Simulation summary

formula & system & method & remark & Δ$_{r}$S(298 K, 1 bar) [J/(mol K)] & reaction zero-point energy change ΔE$_{ZPE}$ [kJ/mol] \\
\hline
the gas-phase abstraction TiCpCl3 + CH3 → TiCpCl2 + CH3Cl & - & ωB97X-D3(BJ) & - & 9.4 & 15.5 \\
gas-phase reaction HfCpCl3 + HOSiH2OSiH2OH → Hf(OSiH2OSiH2OH)Cl3 + CpH & second reactant: a molecular model of a pair of neighbouring silanols; surface modeled: silica & ωB97X-D3(BJ) & the new group bends back onto the metal, which a surface may not allow & -20.6 & -1.8 \\